First-principles data

Calculations on the Ba2InGa3Al4(001) surface (P-4m2, no. 115) (outermost layer Ba, subsurface Al) with r2SCAN meta-GGA yield a work function of 1.95 eV.